{"compound": "KCu2AsBr6", "space_group": "R-3, #148", "method": "r²SCAN+rVV10", "hole mass (in the ab plane) [m_e]": 3.8}
{"compound": "Ag5(AsO4)Se", "space_group": "P4/nmm, #129", "method": "DFT (r2SCAN)", "electron density of states mass [m_e]": 0.22, "effective density of conduction states at 300 K [per cm³]": 2.6e+18, "distance to the next conduction band [eV]": 1.81, "hole mass [m_e]": 0.75, "hole density of states mass [m_e]": 1.9, "effective density of valence states at 300 K [per cm³]": 6.7e+19}
{"compound": "ilmenite-type TlSbO3", "space_group": "R-3, #148", "method": "hybrid DFT (HSE06)", "calculated least direct gap [eV]": 3.51, "calculated band gap with spin-orbit coupling [eV]": 3.19, "calculated least direct gap with spin-orbit coupling [eV]": 3.40}
{"compound": "MnCuAu", "space_group": "I4mm, #107", "method": "DFT (r2SCAN)", "reflectance (450 nm) [%]": 43, "reflectance (550 nm) [%]": 46, "reflectance (633 nm) [%]": 45, "reflectance (650 nm) [%]": 45}